Calculated properties

Crystal & Case & Method & Remark & Solution energy (taking up α-cristobalite and giving off monoclinic ZrO2) [eV per Si] \\
\hline
freestanding ZrO$_{2}$ membrane with (101) faces and 6 cation layers, derived from the tetragonal P42/nmc polymorph & indexed on a 3.6 × 3.6 × 5.2 Å cell, with 2 H2O taken up on each face, doped with 1 Si for Zr per 45 Å² cell, dopants in the outermost cation layer & one-shot HSE06 on r2SCAN+rVV10 orbitals and geometries & not checked against measurements & 0.530 \\